First-principles data

Li11Hg4Sn4SbTe20 (space group I-4) was studied in r2SCAN+rVV10, where its density equals 5.21 g/cm³, its energy above competing phases equals 33 meV/atom and its cohesive energy equals 2.74 eV/atom. Within r2SCAN meta-GGA, Li4Zn3S5 (space group R3m) is found to have a density of 2.98 g/cm³ and a cohesive energy of 3.34 eV/atom. PaCo (space group Cmcm) was studied in r2SCAN+rVV10, where its density equals 13.35 g/cm³, its energy above competing phases equals -3 meV/atom, its cohesive energy equals 6.12 eV/atom and its states at Fermi level equals 1.08 per eV per atom. Within r2SCAN+rVV10, InGaTeO6 (space group P-31c) (spin-paired calculation) is found to have a density of 6.98 g/cm³ and a cohesive energy of 4.36 eV/atom. InAl3P4 (space group I-42m) was studied in r2SCAN meta-GGA, where its density equals 3.06 g/cm³, its energy above competing phases equals 4 meV/atom and its cohesive energy equals 3.99 eV/atom. Within r2SCAN+rVV10, chalcopyrite MgSnSb2 is found to have a density of 4.68 g/cm³, an energy above competing phases of 22 meV/atom and a cohesive energy of 2.91 eV/atom. Within r2SCAN+rVV10, Na2ZnSiSe3S (space group Pc) is found to have a density of 3.55 g/cm³, an energy above competing phases of 35 meV/atom and a cohesive energy of 3.47 eV/atom. Within r2SCAN meta-GGA, Au2Cd (space group Cmcm) is found to have a density of 15.33 g/cm³, an energy above competing phases of 6 meV/atom, a cohesive energy of 2.81 eV/atom and a states at Fermi level of 0.28 per eV per atom.